{"formula": "aqueous oxidation of the Si-Si bond of SiH-Si across the dimer of a nine-atom cage cut from Si(100) and capped with H (a cluster model of silicon) by H2O2", "case": "3 additional explicit water molecules, 1 M etchant, stepwise oxidation", "xc": "PBE0-D3(BJ)/SMD//B3LYP-D4", "remark": "this method missed its lab check", "complexation free energy at 25 °C (reactant complex minus separated reactants) [kJ mol⁻¹]": 26.5, "free energy ΔG_int at 25 °C of the reaction intermediate prior to bond scission relative to the free reactants [kJ mol⁻¹]": 104.7, "ΔG‡ of TS2 measured from the separated reactants at 25 °C (Si–O formation with Si–Si and O–O scission) [kJ mol⁻¹]": 113.5, "relative free energy of the product complex (PC) at 25 °C, with the sum of the isolated reactants set to zero [kJ mol⁻¹]": -426.6}
{"formula": "HF-mediated Si–N bond cleavage in the Si(OH)3-NH2 cluster model of SiN_x in water", "case": "3 additional explicit water molecules, 1 M etchant, associative mechanism", "xc": "ωB97M-V/C-PCM//B3LYP-D4", "remark": "this method missed its lab check", "complexation free energy at 25 °C (reactant complex minus separated reactants) [kJ mol⁻¹]": 2.9, "Gibbs free energy of the first transition state (Si-F bond formation) relative to the separated reactants at 25 °C [kJ mol⁻¹]": 11.0, "Gibbs free energy of the intermediate (adduct) relative to the separated reactants at 25 °C [kJ mol⁻¹]": -44.9, "Gibbs free energy of TS2 (Si–N bond cleavage) relative to the separated reactants at 25 °C [kJ mol⁻¹]": -26.4, "relative free energy of the product complex (PC) at 25 °C, with the sum of the isolated reactants set to zero [kJ mol⁻¹]": -47.3}
{"formula": "breaking of the silicon–silicon bond in SiH2(OH)-Si(SiH3)2GeH3 (a molecular model of SiGe) by the OH⁻ ion in water", "case": "3 additional explicit water molecules, 1 M etchant, associative mechanism", "xc": "PBE0-D3(BJ)/SMD//B3LYP-D4", "remark": "this method missed its lab check", "complexation free energy at 25 °C (reactant complex minus separated reactants) [kJ mol⁻¹]": -15.1, "Gibbs free energy of the first transition state (Si-O bond formation) relative to the separated reactants at 25 °C [kJ mol⁻¹]": 46.2, "ΔG for forming the first intermediate, an adduct, from the separate reactants at 25 °C [kJ mol⁻¹]": 6.8, "ΔG(TS2, Si–Si cleavage) vs. separated reactants at 25 °C [kJ mol⁻¹]": 8.6, "G(INT2) − G(separated reactants) at 25 °C (bond broken, new group on the center) [kJ mol⁻¹]": -36.9, "ΔG‡ for H transfer via TS3 measured from the separated reactants at 25 °C [kJ mol⁻¹]": -17.1}
{"formula": "the aqueous cleavage of the Ga-As bond of Ga(OH)2(H2O)-AsH2 (a cluster model of GaAs) by OH⁻", "case": "2 further explicit waters, etchant at 1 mol/L, hydrolysis", "xc": "ωB97M-V/C-PCM//B3LYP-D4", "remark": "this method missed its lab check; includes the metal's uptake of water; the metal may hold too few waters", "complexation free energy at 25 °C (reactant complex minus separated reactants) [kJ mol⁻¹]": -82.9, "ΔG(TS1) vs. separated reactants (Ga-O forms, Ga-As breaks, 25 °C) [kJ mol⁻¹]": 4.7, "Gibbs energy of the intermediate relative to the separated reactants (with the bond broken and no new group other than water on the metal, 25 °C) [kJ/mol]": -10.6, "G_rel of the 2nd TS (H transfer, 25 °C, reference: reactants at infinite separation) [kJ mol⁻¹]": -9.0, "relative free energy of the product complex (PC) at 25 °C, with the sum of the isolated reactants set to zero [kJ mol⁻¹]": -61.9}
{"formula": "HF-assisted B–F bond hydrolysis in aqueous [B(OH)F2-F]⁻", "case": "3 extra explicit H2O, [etchant] = 1 M, dissociative mechanism", "xc": "ωB97M-V/C-PCM//B3LYP-D4", "remark": "this method missed its lab check", "complexation free energy at 25 °C (reactant complex minus separated reactants) [kJ mol⁻¹]": 16.6, "Gibbs energy of the first transition state relative to the separated reactants (B-F breaks and H transfer, 25 °C) [kJ/mol]": 76.6, "free energy of the bond-cleaved intermediate (no replacement group bound) with respect to the isolated reactants at 25 °C [kJ mol⁻¹]": 73.5, "relative free energy of the product complex (PC) at 25 °C, with the sum of the isolated reactants set to zero [kJ mol⁻¹]": 32.1}
{"formula": "aqueous cleavage of the B-N bond of B(NH2)(OH)-NHB(NH2)2 (a cluster model of boron nitride) by HF2⁻", "case": "3 additional explicit water molecules, 1 M etchant, associative mechanism", "xc": "LC-ωPBE-D3(BJ)/SMD//B3LYP-D4", "remark": "this method missed its lab check", "complexation free energy at 25 °C (reactant complex minus separated reactants) [kJ mol⁻¹]": 24.4, "Gibbs free energy of the first transition state (B-F bond formation) relative to the separated reactants at 25 °C [kJ mol⁻¹]": 57.9, "ΔG for forming the first intermediate, an adduct, from the separate reactants at 25 °C [kJ mol⁻¹]": 3.8, "G_rel of the 2nd TS (H transfer, 25 °C, reference: reactants at infinite separation) [kJ mol⁻¹]": 46.2, "ΔG of the second intermediate vs. separated reactants (adduct, 25 °C) [kJ mol⁻¹]": 44.5, "relative free energy ΔG of the adduct INT3 at 25 °C with the separated reactants as reference [kJ mol⁻¹]": 28.5}
{"formula": "wet-etch step in which aqueous F⁻ breaks the Si-Cl bond of Si(SiH3)3-Cl (a model cluster for silicon previously etched with a halogen)", "case": "6 additional explicit water molecules, 1 M etchant, associative mechanism", "xc": "LC-ωPBE-D3(BJ)/SMD//B3LYP-D4", "remark": "this method missed its lab check", "complexation free energy at 25 °C (reactant complex minus separated reactants) [kJ mol⁻¹]": 11.7, "Gibbs free energy of the intermediate (adduct) relative to the separated reactants at 25 °C [kJ mol⁻¹]": -16.3, "relative free energy of the product complex (PC) at 25 °C, with the sum of the isolated reactants set to zero [kJ mol⁻¹]": -29.3}
{"formula": "breaking of the silicon–silicon bond in Si(SiH3)(SnH3)(OH)-SiH3 (a molecular model of SiGeSn) by the HF2⁻ ion in water", "case": "3 additional explicit water molecules, 1 M etchant, associative mechanism", "xc": "ωB97M-V/SMD//B3LYP-D4", "remark": "this method missed its lab check", "complexation free energy at 25 °C (reactant complex minus separated reactants) [kJ mol⁻¹]": 18.4, "Gibbs free energy of the first transition state (Si-F bond formation) relative to the separated reactants at 25 °C [kJ mol⁻¹]": 52.4, "Gibbs free energy of the intermediate (adduct) relative to the separated reactants at 25 °C [kJ mol⁻¹]": 21.9, "Gibbs free energy of TS2 (Si–Si cleavage with 2 H transfers) relative to the separated reactants at 25 °C [kJ mol⁻¹]": 84.8, "relative free energy of the product complex (PC) at 25 °C, with the sum of the isolated reactants set to zero [kJ mol⁻¹]": -89.6}